First-principles data

r²SCAN gives a free-standing 1.79 nm thick (100) film of TaC (Fm-3m) (8 atomic layers) an optimized spacing between layers 1 and 2, counted from the top surface of 2.204 Å, an optimized spacing between layers 2 and 3, counted from the top surface of 2.232 Å and an optimized spacing between layers 3 and 4, counted from the top surface of 2.244 Å. GGA-PBEsol gives a free-standing 3.96 nm thick (0001) film of Co (P63/mmc) (20 atomic layers) an optimized spacing between layers 1 and 2, counted from the top surface of 1.924 Å, an optimized spacing between layers 2 and 3, counted from the top surface of 2.013 Å and an optimized spacing between layers 3 and 4, counted from the top surface of 1.968 Å. r²SCAN predicts that an isolated 3.05 nm thick (112) slab of Al<sub>3</sub>Hf (I4/mmm) (D022 structure, 13 atomic layers) has an optimized spacing between layers 1 and 2, counted from the top surface of 2.327 Å, an optimized spacing between layers 2 and 3, counted from the top surface of 2.353 Å and an optimized spacing between layers 3 and 4, counted from the top surface of 2.349 Å. r²SCAN gives an isolated 3.92 nm thick (0001) slab of tantalum heminitride (P-3m1) (24 atomic layers, both faces Ta-terminated and cut 1.26 Å above the next N layer) an optimized spacing between layers 1 and 2, counted from the top surface of 1.235 Å, an optimized spacing between layers 2 and 3, counted from the top surface of 1.232 Å and an optimized spacing between layers 3 and 4, counted from the top surface of 2.368 Å. r²SCAN predicts that an isolated 2.94 nm thick (110) slab of moly disilicide (I4/mmm) (13 atomic layers, with 5.6 H atoms/nm² adsorbed in an ordered layer on the top face) has an optimized spacing between layers 1 and 2, counted from the top surface of 2.255 Å, an optimized spacing between layers 2 and 3, counted from the top surface of 2.273 Å and an optimized spacing between layers 3 and 4, counted from the top surface of 2.264 Å. r²SCAN predicts that an isolated 0.57 nm thick (001) slab of tantalum monophosphide (I4<sub>1</sub>md) (4 atomic layers, unlike faces with the top one Ta-terminated, with 9 O atoms/nm² adsorbed in an ordered layer on the top face) has an optimized spacing between layers 1 and 2, counted from the top surface of 1.176 Å, an optimized spacing between layers 2 and 3, counted from the top surface of 1.838 Å and an optimized spacing between layers 3 and 4, counted from the top surface of 0.997 Å. GGA-PBEsol gives an isolated 1.13 nm thick (111) slab of platinum (Fm-3m) (5 atomic layers, with 7.5 F atoms/nm² adsorbed in an ordered layer on the top face) an optimized spacing between layers 1 and 2, counted from the top surface of 2.253 Å, an optimized spacing between layers 2 and 3, counted from the top surface of 2.240 Å and an optimized spacing between layers 3 and 4, counted from the top surface of 2.244 Å. r²SCAN predicts that an isolated 2.84 nm thick (10-10) slab of Ni<sub>2</sub>Al<sub>3</sub> (P-3m1) (25 atomic layers, both faces Al-terminated) has an optimized spacing between layers 1 and 2, counted from the top surface of 1.076 Å, an optimized spacing between layers 2 and 3, counted from the top surface of 1.177 Å and an optimized spacing between layers 3 and 4, counted from the top surface of 1.123 Å. r²SCAN predicts that an isolated 1.19 nm thick (111) slab of gold (Fm-3m) (5 atomic layers, with 6.8 N atoms/nm² adsorbed in an ordered layer on the top face) (remark: the adsorbed layer is unstable against desorbing as molecules) has an optimized spacing between layers 1 and 2, counted from the top surface of 2.447 Å, an optimized spacing between layers 2 and 3, counted from the top surface of 2.373 Å and an optimized spacing between layers 3 and 4, counted from the top surface of 2.371 Å. r²SCAN gives an isolated 2.97 nm thick (111) slab of osmium monosilicide (Pm-3m) (35 atomic layers, both faces Si-terminated) an optimized spacing between layers 1 and 2, counted from the top surface of 0.849 Å, an optimized spacing between layers 2 and 3, counted from the top surface of 0.587 Å and an optimized spacing between layers 3 and 4, counted from the top surface of 1.085 Å. r²SCAN gives an isolated 1.66 nm thick (101) slab of iridium monosilicide (Pnma) (24 atomic layers, both faces Ir-terminated and cut 0.21 Å above the next Si layer) (remark: magnetic here, unlike the bulk, perhaps spuriously) an optimized spacing between layers 1 and 2, counted from the top surface of 0.050 Å, an optimized spacing between layers 2 and 3, counted from the top surface of 0.486 Å and an optimized spacing between layers 3 and 4, counted from the top surface of 1.053 Å.